Computed values

gaseous HfBr(NMe2)⁺, doublet, cation of: bromo(dimethylamido)hafnium
functional: ωB97X-D3(BJ)
Hf-Br distance: 2.404 Å
Hf-N distance: 1.932 Å
Br-Hf-N angle: 110 degrees

gaseous HfBr(NMe2)2⁻, singlet, anion of: bromobis(dimethylamido)hafnium
functional: ωB97X-D3(BJ)
Hf-Br distance: 2.579 Å
Hf-N distance (center to ligand): 2.059 Å
smallest Br-Hf-N angle: 122 degrees
largest Br-Hf-N angle: 132 degrees
N-Hf-N angle: 105 degrees